Calculated properties

With harmonic transition-state theory on optB88-vdW//rev-vdW-DF2, we obtain for the reaction SiBr2Cl* → SiBrCl* + Br* on Si-terminated Mo5Si3(110) (remark: the same calculation in rev-vdW-DF2 missed its lab check on barriers; the saddle has no imaginary mode on a rigid slab; the saddle is mainly another motion than the bond's breaking) a log10 of the forward rate coefficient in s⁻¹ at 200 °C of 10.6, a log10 of the forward rate coefficient in s⁻¹ at 300 °C of 10.9, a log10 of the forward rate coefficient in s⁻¹ at 400 °C of 11.2 and a log10 of the reverse rate constant in s⁻¹ at 300 °C, per site at unit coverages of 1.8.

Calculations on an In atom (bonded to 5 O at 2.05 to 2.32 Å; 2.2 Å from the defect's centre; 3.8 Å into the amorphous In3GaZn2O8 from the interface) at an O vacancy with added 2 H (charge +4; 2.1 Å into the amorphous In3GaZn2O8 from the interface) in a stack of a-HfO2/a-In3GaZn2O8 stack with HSE06 (remark: one small model of the interface; includes a wider rearrangement of the stack; the passivant doesn't stay bonded at the defect) yield an IAO atomic charge of indium in the electronic ground state of 1.25 e.

Calculations on the recoil ejection of Si(NH2) from the surface of rearranged form of α-cristobalite SiO2(101) with NH2 (1.63 nm² cell, 0 K, initial velocity along the outward normal given to the whole Si(NH2) unit, which is anchored by 3 Si-O bonds and whose Si sits 2.35 Å below the top atom) with PBEsol on r²SCAN geometries (remark: not checked against measurements) yield an energy cost of removing a neutral Si(NH2) group with both fragment and surface held rigid of 15.88 eV.

With G0W0 from r²SCAN + r²SCAN relaxation energies, we obtain for interstitial Al in HfZrO4 (P-1) (an ordered alloy) (remark: a lower state may be missing; a charge may not be stable; the host's gap may be too narrow; the carriers probably lie mostly on the host's atoms; not converged with the cell's size; not checked against measurements) a (0/−) level relative to the valence band maximum of 5.22 eV.

With rev-vdW-DF2, we obtain for CHCHCCH(a) → C2H2(a) + CHC(a) at the Al-terminated NiAl(100) surface (remark: this method missed its lab check) an E_a from the adsorbed reactant of 1.64 eV.

Calculations on Te on As's site next to a vacancy of As in zinc-blende GaAs (F-43m) (net spin 1 μB at charge +1 and 0 μB at charge 0) with r²SCAN (remark: one charge is never the lowest (negative U); one vibration describes it poorly; from an extrapolated curve; such values missed their lab check) yield an electron–phonon coupling strength (Huang–Rhys factor) in charge state +1, from the geometry of charge state 0 of 44.

With r²SCAN molecular dynamics, we obtain for the recoil ejection of H2O from the surface of hydroxylated monoclinic HfO2(001), with 7.6 bridging OH per nm², then modified (added HCl: 5.7 per nm²) (kick along the outward normal to the group H2O as a whole, which has 1 O-Hf bond to the surface and whose O lies 1.14 Å below the highest atom, 1.06 nm² cell at 0 K, one trajectory after a recoil of 1.915 eV) (remark: may be off, as the trajectory didn't conserve energy well) a normal kinetic energy of H2O at 11.8 fs of 1.47 eV, a normal kinetic energy of H2O at 26.8 fs of 0.91 eV, a normal kinetic energy of H2O at 43.3 fs of 0.63 eV, a normal kinetic energy of H2O at 64.3 fs of 0.45 eV and a normal kinetic energy of H2O at 89.8 fs of 0.32 eV.

With RPBE on r²SCAN geometries, we obtain for Ga migration by the vacancy mechanism in TiTaN2 (I41/amd) (an ordered alloy, on N's site, paired with a vacancy of N) (remark: the same calculation in r2SCAN missed its lab check; diffusion in real samples may be far faster) an E_a for diffusion, equilibrium c_v, vs. N2 of 3.51 eV.

Calculations on the Si_Hf substitutional defect near the interface of Hf0.5Zr0.5O2(100) in its orthorhombic phase on amorphous SiO2 (4.5 Å into the orthorhombic Hf0.5Zr0.5O2 from interface 1, at a site bonded to 7 O, Fermi level at the VBM of orthorhombic Hf0.5Zr0.5O2, against Si and hcp Hf) with r²SCAN (remark: one site in one model; not checked against measurements) yield an E_f (q = 0) of 4.50 eV, an E_f (q = -1) of 8.73 eV and an E_f (q = -2) of 12.84 eV.

Calculations on the band of the antisymmetric deformation of GeH3 bonded to Si (mixed with the antisymmetric deformation of GeH3 bonded to Ge; 2 modes per cell) at the reacting site after the step Ge2H6(g) → GeH3* + GeH3* (at the two atoms of one dimer (bare Si and bare Ge)) on H/Si(001)-(2×1) (fully covered apart from the reacting sites) (slab model with a cell area of 2.4 nm²) with rev-vdW-DF2 (remark: the product may have lower forms) yield an intensity-weighted band center in the harmonic approximation of 848 cm-1.

With r²SCAN, we obtain for GaAs (F-43m) with Y on 6.25% of the Ga sites (1.4×10²¹ cm⁻³) (periodic array of neutral dopants, at the undoped r2SCAN lattice, no spin-orbit coupling) (remark: not checked against measurements) a shift of the valence band maximum on doping, referenced to the host atomic cores of -0.116 eV, an unfolded spectral weight of the valence band maximum of 95 %, an Y contribution to the valence band maximum of 6.8 %, a shift of the conduction band minimum on doping, referenced to the host atomic cores of 0.107 eV, a conduction-band-edge spectral weight after doping of 85 % and an Y character at the bottom of the conduction band of 0.4 %.

With HSE06 on r²SCAN geometries, we obtain for an O atom (bonded to 2 In and 1 Ga at 1.89 to 2.19 Å) in amorphous In-Ga-O with In:Ga = 3:1 (quenched, defect-free, sample ID 8) (remark: such values missed their lab check; a learned potential made the glass) an oxygen-17 quadrupolar coupling C_Q of 3.44 MHz.